Computed values

[r2SCAN ΔSCF on r2SCAN+rVV10 geometries] amorphous HfO₂ with a surface fluorine density of 6.7 nm⁻², Cl atom (in Cl3Si; bonded to Si; one of 3 alike) of reacted SiCl4 (split into Cl3Si (on O) and Cl (on Hf)), adsorbed at a surface density of 0.84 × 10¹⁴ per cm² (remark: not checked against measurements; one small patch, and a learned potential made the glass; the surface is metastable, as it has a lower form; other products may be lower): core-level Cl 2p3/2 binding-energy shift (relative to Cl bonded to Si in gaseous SiCl4) = -1.07 eV, initial-state part of the Cl 2p3/2 shift (relative to Cl bonded to Si in gaseous SiCl4) = 0.01 eV, final-state (screening) part of the Cl 2p3/2 shift (relative to Cl bonded to Si in gaseous SiCl4) = -1.08 eV
[LAK on r2SCAN geometries] a-InGaZnO (In:Ga:Zn = 3:1:1), O atom (bonded to 3 In; 2.96 Å from the defect) at interstitial H (charge -1; as H on metal; nearest metals In at 1.8 Å, In at 2.0 Å, Ga at 3.2 Å, Zn at 3.3 Å and Ga at 3.5 Å) (remark: such values missed their lab check; a learned potential made the glass; usually not the lowest form at this charge): quadrupole coupling C_Q of ¹⁷O = 5.46 MHz
[HSE06 on r2SCAN geometries] amorphous In-Ga oxide (In:Ga = 3:1), Ga atom (bonded to 5 O; 2.45 Å from the defect) at an O vacancy holding one H (charge +1; as H on metal; the missing O was bonded to 3 In and 1 Ga; nearest metals In at 2.1 Å, In at 2.1 Å, Ga at 2.4 Å, In at 2.6 Å and In at 3.6 Å) (remark: such values missed their lab check; a learned potential made the glass): quadrupole coupling C_Q of ⁷¹Ga = 39.0 MHz
[DD-r2SCAN] β-Ga2O3 in C2/m, N on O's site next to Zn on Ga's site, in its lowest form at each charge (remark: not checked against measurements): relaxation volume (charge 0) = 5.9 Å³, slope of the formation energy with tensile biaxial strain in the (001) plane (charge 0) = -228 meV/%, slope of the formation energy with tensile strain under uniaxial stress along [100] (charge 0) = -121 meV/%
[rev-vdW-DF2] inward H diffusion at Mo(110), weakest-bound atom of a 10.7 atoms/nm² H adlayer (6 per supercell), from its preferred adsorption site to its preferred subsurface site in the top 2.15 Å, others still adsorbed (remark: not checked against measurements; the saddle leads to a state with another adatom moved): overall barrier (without zero-point energy) = 1.08 eV
[B3LYP-D4/C-PCM with no outer waters] [WO₃(C₆H₅O₃)(OH)]²⁻(aq), distorted octahedral, singlet, ligand bound by 1 carbonyl O and 1 phenolic O; ligand, in any protonation state: maltolate: bond length from W to the ligand's phenolic O = 2.193 Å, bond length from W to the ligand's carbonyl O = 2.355 Å, shortest bond length from W to oxo = 1.778 Å, longest bond length from W to oxo = 1.799 Å, bond length from W to hydroxide = 2.087 Å
[HSE06 on r2SCAN geometries] a-InGaZnO (In:Ga:Zn = 5:1:6), nearest metal to an H on metal at an O vacancy holding one H (charge -1; with two electrons trapped on metals) (remark: such values missed their lab check; a learned potential made the glass; most sites may ionize in a larger cell; some sites aren't minima in HSE06; some sites include a lasting rearrangement of the glass; most sites are probably less stable than at charge +1): size of the quadrupole coupling C_Q of ⁶⁷Zn (mean over 13 sites where that is Zn) = 19.2 MHz, size of the quadrupole coupling C_Q of ⁶⁷Zn (lowest of 13 sites where that is Zn) = 6.9 MHz, size of the quadrupole coupling C_Q of ⁶⁷Zn (highest of 13 sites where that is Zn) = 29.5 MHz, scatter (1σ) of the size of the quadrupole coupling C_Q of ⁶⁷Zn (over 13 sites where that is Zn) = 6.2 MHz
[DFT-PBEsol] interstitial C at the Si-terminated CoSi₂(111)/N-terminated WC-type TaN(0001) coincidence interface, one solute per 0.86 nm² of interface, lattice-matched at 7:12 surface cells with a 10.9° twist, mismatch strain of -2.2% and -2.2% taken up by TaN (remark: not checked against measurements; an idealized interface, with no sites tried inside the TaN; it's nearly two separate defects in one place; a lower structure may exist; the clean interface may be only metastable): segregation energy from its most stable form, which pushes one Co off its site into an interstice, in bulk CoSi2 (negative if bound) (most stable site) = -2.25 eV
[DFT-HSE06] wurtzite AlN in P63mc, interstitial Al, net spin 0 μB at charge +3 and 1 μB at charge +2, in a metastable form at charge +2 (remark: one charge is never the lowest (negative U); one vibration describes it poorly; from an extrapolated curve; such barriers missed their lab check, and real ones can be far lower): classical capture barrier from the configuration-coordinate curves (electron capture at charge +3) = 0.07 eV, Marcus capture barrier (electron capture at charge +3) = 0.01 eV, Marcus capture barrier (hole capture at charge +2) = 0.81 eV
[LAK with a full core hole on r2SCAN geometries] glassy In₂O₃, O atom (of those within 4 Å) whose 1s level changes most at an O vacancy (charge +2) (remark: such values missed their lab check; a learned potential made the glass; some sites aren't minima in HSE06; some sites include a lasting rearrangement of the glass): shift of the centroid of the O K-edge absorption (relative to the same atom without the defect, mean over 29 sites) = -0.08 eV, shift of the centroid of the O K-edge absorption (relative to the same atom without the defect, lowest of 29 sites) = -0.54 eV, shift of the centroid of the O K-edge absorption (relative to the same atom without the defect, highest of 29 sites) = 0.30 eV, scatter (1σ) of the shift of the centroid of the O K-edge absorption (over 29 sites) = 0.23 eV, shift of the centroid of the O K-edge absorption (relative to the same atom without the defect, mean over the 17 sites where it's bonded to 3 In) = -0.05 eV, shift of the centroid of the O K-edge absorption (relative to the same atom without the defect, mean over the 11 sites where it's bonded to 4 In) = -0.10 eV
[DFT-PBEsol] NH₂/NH-terminated β-Si₃N₄(0001) (6.0 NH₂ nm⁻², 6.0 NH nm⁻²), band of the Si-N stretch of NH2 bonded to Si (2 modes per cell) at the reacting site before the step N-H* + SiH3(NiPr2) → N-SiH3* + HNiPr2, slab model with a cell area of 1.5 nm²: mean length of the stretching bonds = 1.732 Å
[r2SCAN molecular dynamics] bare anatase TiO2(101), one impact of a neutral 25 eV Ar atom, along the normal, aimed 0.1 Å from the highest Ti atom, closest distance of the line 1.58 Å to O at the top and 0.10 Å to Ti 0.9 Å below the top, with the slab at 0 K, depths taken from the host's highest atom, positive beneath, negative above (remark: one trajectory, not a mean): distance from the projectile to its nearest atom (at 45.8 fs) = 2.47 Å, distance from the projectile to its nearest atom (at 62.7 fs) = 3.10 Å, distance from the projectile to its nearest atom (at 79.3 fs) = 3.39 Å, distance from the projectile to its nearest atom (at 96 fs) = 3.44 Å, distance from the projectile to its nearest atom (at 114.4 fs) = 3.62 Å
[r2SCAN+rVV10] hydroxylated (101) face of α-cristobalite SiO₂ with 4.9 OH nm⁻² present as single silanols, band of the C-H stretch of CH3 bonded to Mo (one mode per cell) at the reacting site after the step O-MoCl4* + AlMe3 → O-MoMeCl3* + AlMe2Cl (earlier: MoCl5 binds at O-H and loses Cl as HCl), slab model with a cell area of 1.6 nm² (remark: such values missed their lab check in r2SCAN+rVV10; the product may have lower forms): harmonic wavenumber = 3100 cm-1, anharmonic wavenumber (Morse estimate) = 2974 cm-1, harmonic wavenumber with D in place of H = 2286 cm-1
[DFT-PBEsol] antipolar Pbca-Hf₀.₂₅Zr₀.₇₅O₂ with 12.5% of the host cations replaced by lanthanum and 3.12% of the oxygen sites left vacant to compensate, 0 GPa, Zr₂₁Hf₇La₄O₆₂ quasirandom supercell, single configuration (remark: not checked against measurements; the polar phase is strongly distorted): energy relative to the polar Pca21 phase = 4.7 meV per formula unit
[DFT-r2SCAN] Ir at the coincidence interface of Cu(111) with N-terminated TiN(111), one solute atom per 0.66 nm², matched at 4:3 surface cells, rotated by 30°, TiN strained by -2.4% and -2.4% (remark: not checked against measurements; an idealized interface, with no sites tried inside the TiN): segregation energy from a substitutional site in bulk Cu (negative if bound) (most stable site) = 0.02 eV
[r2SCAN+rVV10] a 6-atom Mn cluster on bare Si(100), with buckled dimers (p(2×2)), lowest form found, unreacted with the surface (remark: this method missed its lab check; an atom lies within the surface; the intact adatom is only metastable; the flat form isn't level): binding energy per atom against isolated adatoms (positive if bound) = 0.26 eV
[r2SCAN+rVV10] one Sc atom on a free-standing trigonal-prismatic (1H) WSe₂ monolayer with two adjacent Se top-bottom pairs missing, at its final position after adsorption (remark: this method missed its lab check): distance from the sheet's mid-plane = 2.09 Å
[HSE06 ΔSCF on r2SCAN geometries] amorphous In-Ga-O with In:Ga = 1:2, O atom (of a hydroxyl; neighbours Ga at 1.92 Å (which has 5 O), In at 2.10 Å (5 O); H at 0.971 Å; 0.97 Å from the defect) at interstitial H (charge +1; as a hydroxyl; nearest metals Ga at 2.4 Å, In at 2.6 Å, Ga at 3.1 Å, Ga at 3.2 Å and In at 3.2 Å) (remark: a learned potential made the glass; includes a lasting rearrangement of the glass; without the cell's charged background, about 0.2 eV higher per unit of positive charge): core-level O 1s binding-energy shift (relative to its element's mean in the defect-free film) = 1.57 eV
[B3LYP-D4/C-PCM] second transition state in the aqueous cleavage of the Si-C bond of Si(OH)F2-CH2SiH3 (a cluster model of SiC or SiCO) by H3PO4, 3 further explicit waters, etchant at 1 mol/L, associative path; at this point: Si-C breaks and 2 H transfers: Si-C distance (bond to the leaving group) = 1.982 Å, magnitude of the imaginary frequency = 1233 cm-1
[optB88-vdW on rev-vdW-DF2 geometries] clean TiC(100) surface, ordered monolayer of the phosphonic acid C4H11O3P (R-PO(OH)2 → RPO3H* + ½ H2, R = butyl), molecules packed at 3.57 per nm², 1 to a cell (remark: not checked against measurements; noisy by about 0.05 eV): work function of the uncoated surface = 4.70 eV
[DFT-r2SCAN] VC in Fm-3m, in tension along [100], other stresses relaxed: distance between the V-C neighbours that the load stretches most (at 0% tensile strain) = 2.072 Å, distance between the V-C neighbours that the load stretches most (at 1% tensile strain) = 2.093 Å, distance between the V-C neighbours that the load stretches most (at 2.5% tensile strain) = 2.124 Å
[transition-state theory on r2SCAN+rVV10 with RPBE's prefactor] Y monomer on Co(0001) (remark: this method missed its lab check on barriers; only a scale, as the barrier is under 3 kT): rate per path of hopping in the easiest direction (25 °C) = 6.5e+11 s⁻¹, rate per path of hopping in the easiest direction (100 °C) = 7.5e+11 s⁻¹, rate per path of hopping in the easiest direction (250 °C) = 8.9e+11 s⁻¹, rate per path of hopping in the easiest direction (400 °C) = 9.8e+11 s⁻¹
[DFT-r2SCAN] amorphous Ga-Zn-O with Ga:Zn = 1:2, O atom (bonded to 1 Ga and 3 Zn; 3.77 Å from the defect) at interstitial H (charge +1; as a hydroxyl; nearest metals Zn at 2.5 Å, Ga at 2.5 Å, Zn at 2.6 Å, Zn at 2.9 Å and Zn at 3.1 Å) (remark: such values missed their lab check; a learned potential made the glass): quadrupole coupling C_Q of ¹⁷O = -2.39 MHz, field-gradient asymmetry η = 0.65
[HSE06 on r2SCAN+rVV10 geometries] wurtzite AlN with In on 8.33% of the cation sites and La on 8.33% of the cation sites, stress-free, one quasi-random Al40In4La4N48 cell, lowest unconstrained path found for polarization reversal in 48 formula units (remark: not checked against measurements): switching barrier = 62.0 meV per formula unit
[LAK on r2SCAN geometries] a-InGaZnO (In:Ga:Zn = 2:1:3), O atom (bonded to 1 In, 1 Ga and 1 Zn; 3.25 Å from the defect) at interstitial H (charge -1; as H on metal; nearest metals Zn at 1.6 Å, In at 1.9 Å, Zn at 2.4 Å, Zn at 2.5 Å and Ga at 2.9 Å) (remark: such values missed their lab check; a learned potential made the glass; usually not the lowest form at this charge): quadrupole coupling C_Q of ¹⁷O = 4.97 MHz
[DFT-r2SCAN] CoSi₂ (cobalt disilicide) in Fm3̄m, CaF2-type, under pure shear stress on (111) along [112̄] (remark: this method missed its lab check; in r2SCAN an instability sets in before the peak): ideal shear strength (first peak of the true stress) = 20.5 GPa, ratio of the ideal strength to the shear modulus = 0.329
[optB88-vdW//rev-vdW-DF2] COOH adsorbed on Rh(111) precovered with 1.3 (Cp) per nm², 1.57 nm² cell (remark: the same calculation in rev-vdW-DF2 missed its lab check on clean surfaces): formation energy (against H2O(g), CH4(g) and H2(g)) = 1.00 eV
[RPBE//r2SCAN+rVV10] bare rutile SnO2(110), etch step CCl4(g) → CCl3 (near the surface, with no covalent bond to it) + Cl (on 1 Sn), where the CCl3 is held as a cation (CCl4 breaking its C-Cl bond), 1.29 nm² cell (remark: not checked against measurements; sensitive to the slab's thickness): activation barrier (from the adsorbed state) = 0.26 eV, transition-state energy (relative to the separated reactants) = 0.59 eV, overall barrier (largest rise from any state to a later one) = 0.60 eV
[DFT-r2SCAN] diffusion of the interstitial F in bulk L12 Al3Sc (remark: not checked against measurements): migration barrier = 0.59 eV
[DD-PBE0 on HSE06 geometries] zinc-blende gallium(III) arsenide in F4̄3m, B–vacancy complex (BGa–VAs), Q = 0, S = 1/2, point group ~Cs (remark: this charge is never the stable one): net spin on all the As atoms = 0.16 electrons, net spin on all the B atoms = 0.56 electrons, net spin on all the Ga atoms = 0.28 electrons
[RPBE ΔSCF on r2SCAN+rVV10 geometries] clean Al(111), surface Al atom (bonded to 6 Al, and to C of the adsorbate; 0.6 Å above the adsorbate-free surface's top heavy atom; one of 2 alike) beside the adsorbed product of the step AlMe2* → AlMe* + Me* (earlier: AlMe3 monomer dissociates at its bond to Me), adsorbed at a surface density of 0.91 × 10¹⁴ per cm² (remark: its lab check passed, but had no case like this; the product may have lower forms): core-level Al 2p3/2 binding energy (from the Fermi level, calibrated to one measured line) = 72.65 eV, core-level Al 2p3/2 binding-energy shift (relative to the substrate's own line) = 0.01 eV
[DFT-HSE06] bixbyite yttria, F–Hf complex (FO–HfY), charge -1, spin 1/2, on the Y site with 6 O at a mean 2.28 Å, about C1 symmetry, nucleus: Y with 5 O at 2.22 to 2.36 Å and 1 F at 2.32 Å, with the most spin: net spin on the atom (in its Voronoi cell) = 0.204 electrons, net s spin on the atom (in its PAW sphere) = 0.013 electrons, net p spin on the atom (in its PAW sphere) = 0.026 electrons, net d spin on the atom (in its PAW sphere) = 0.105 electrons, net f spin on the atom (in its PAW sphere) = 0.003 electrons